DFT results

1. BaYAu2 (space group P4/mmm): HSE12s+SOC (remark: doubtful) density of states within about 0.2 eV of the Fermi energy 0.678 states/eV per atom
2. TaSe<sub>2</sub> (space group R-3m), -2.25% uniaxial strain along [11-20]: HSE06+D3(BJ) minimum optical phonon frequency ω<sub>min</sub> at the Γ point (imaginary modes negative) 162.8 cm^-1
3. BaIr<sub>2</sub>As<sub>2</sub> (space group I4/mmm): r²SCAN density of states within about 0.2 eV of the Fermi energy 0.518 states/eV per atom
4. CoNi<sub>5</sub> (space group P4/mmm): HSE03 (remark: doubtful: this method may have relaxed the cell to another structure than the given one) minimum optical phonon frequency ω<sub>min</sub> at the Γ point (imaginary modes negative) 117.5 cm^-1